Calculated properties

compound, symmetry, functional, result
La2N2S, "C2/c, monoclinic", DFT-r2SCAN, wavenumber of the most intense Raman band 1052 cm-1; % of total integrated Raman intensity in the dominant peak 73; differential Raman cross section per unit volume of the strongest line 25000 ×10⁻⁹ per cm per sr; total Raman scattering efficiency 35000 ×10⁻⁹ per cm per sr; average high-frequency dielectric constant ε∞ 8.39
Ru2B3, "P63/mmc, hexagonal", DFT-r2SCAN, ω_max 758 cm-1; phonon band centre 455 cm-1; θD (from mean phonon frequency) 873 K; largest phonon band gap 114 cm-1; zero-point energy correction 84.6 meV per atom; specific heat at constant volume at 298 K 0.356 kJ/(kg K)
CdSnSbP, "Cc, monoclinic", HSE06+SOC, intrinsic Seebeck coefficient along the least conductive principal axis at 300 K -786 μV/K; intrinsic Seebeck coefficient along the least conductive principal axis at 600 K -408 μV/K; intrinsic Seebeck coefficient along the least conductive principal axis at 900 K -270 μV/K
In3SeF7, P3m1, r²SCAN+rVV10 and r²SCAN, "maximum e33 over all directions 0.19 C/m2; hydrostatic piezoelectric strain coefficient (magnitude) 2.3 pC/N; maximum thickness-mode electromechanical coupling coefficient k_t² 0.9 %; k²_max (thickness-shear mode) 2.8 %; highest e31,f under substrate clamping 0.27 C/m2; energy-harvesting figure of merit FOM_max 1.5 GPa"